Computed values

Crystal & Case & Method & Remark & Quadrupole coupling C_Q of ¹⁷O [MHz] & Field-gradient asymmetry η \\
\hline
a-InGaZnO$_4$ & O atom (bonded to 2 In and 1 Ga; 1.93 Å from the defect) at interstitial H (charge -1; as a hydroxyl; nearest metals In at 2.6 Å, Zn at 2.6 Å, Ga at 2.7 Å, Ga at 2.8 Å and In at 3.0 Å) & r2SCAN & such values missed their lab check; a learned potential made the glass; metals trap two of the electrons, and in HSE06 such forms are almost never as stable as charge +1; includes a lasting rearrangement of the glass; the sign means little, as η is near 1 & 3.84 & 0.99 \\